Simulation summary

HSE06 hybrid DFT gives Ga on Si's site next to Sc on Si's site in 4H-SiC in P63mc (4H polytype, charge -1, spin 1/2, on the hexagonal site of Si and the quasi-cubic site of Si, about Cs symmetry, nucleus: Si with 4 C at 1.83 to 1.88 Å, 1.83 Å from the atom with the most spin, mean of 2 alike) (remark: the isotropic part lacks core polarization) an isotropic hyperfine constant a(²⁹Si) of 28.4 MHz and an anisotropic part b of the silicon-29 hyperfine interaction (where A∥ = a + 2b) of 0.51 MHz.